Simulation summary

Crystal; Space group; System; Theory; Remark; Result
cubic gallium arsenide (GaAs); F4̄3m, #216; vacancy on the As sublattice at the As core of the perfect 60° dislocation, Burgers vector 1/2⟨110⟩, line along ⟨110⟩, glide plane (111), core structure: glide set, with a 5/7 ring and a single period, one defect per 16.0 Å of line; r²SCAN; "not checked against measurements; includes the potential of a charged line, which depends on the cell"; "ε(+1/0) − E_VBM,bulk at the core 0.31 eV; ε(0/-1) − E_VBM,bulk at the core 0.41 eV"
AlN; P63mc; O on N's site at the perfect basal screw dislocation, Burgers vector 1/3⟨11-20⟩, line along ⟨11-20⟩, core structure: shuffle set, in the middle of a six-membered ring, one defect per 12.4 Å of line; r²SCAN; not checked against measurements; "ε(+1/0) − E_VBM,bulk at the core 3.35 eV; ε(0/-1) − E_VBM,bulk at the core 3.65 eV; ε(+1/-1) − E_VBM in the bulk 4.62 eV"
cubic silicon carbide (SiC); F4̄3m, #216; W substituting for Si at the C core of a 90° Shockley partial, Burgers vector 1/6⟨112⟩, line along ⟨110⟩, glide plane (111), core structure: glide set, with the double-period reconstruction, one defect per 12.3 Å of line; r²SCAN; not checked against measurements; "ε(+2/+1) − E_VBM in the bulk 0.81 eV; ε(+1/0) − E_VBM in the bulk 1.39 eV"